First-principles data

We ran PBEsol on vacancy-ordered double perovskite rubidium hexachlorostannate (uniaxial strain ∥ [110]: +1.5%) and found that its static permittivity is 8.1.
We ran rSCAN on Hg1 Mn3 Te4 (space group P-3m1) (FM) and found that its net moment is 1.52 μB per atom.